DFT results

According to r²SCAN+rVV10, a WSi$_2$N$_4$ homobilayer, layers parallel, in the stacking midway between AbBcBbA BcCaCcB and AbBcBbA CaAbAaC (biaxial strain of -2%, stacking sequence read from the bottom up, capital letters denote anions) (remark: not checked against measurements) has an energy relative to AbBcBbA BcCaCcB stacking of 10.90 meV per unit cell and an interlayer spacing between the facing atomic planes of 3.071 Å.